Calculated properties

Within DFT (r2SCAN), an In atom (bonded to 6 O; 3.88 Å from the defect) at an O vacancy holding one H (charge +1; as H on metal; the missing O was bonded to 4 In and 1 Zn; nearest metals Zn at 1.9 Å, In at 2.4 Å, In at 2.6 Å, In at 2.8 Å and In at 2.8 Å) in amorphous oxide of In and Zn in the atomic ratio 5:1 (remark: not checked against measurements; a learned potential made the glass; without the cell's charged background, about 0.2 eV higher per unit of positive charge; with the core hole its sign may differ) is found to have an initial-state In 1s binding-energy shift (relative to its element's mean in the defect-free film) of 0.25 eV and an initial-state In 1s binding-energy shift (relative to the same atom without the defect) of 0.12 eV.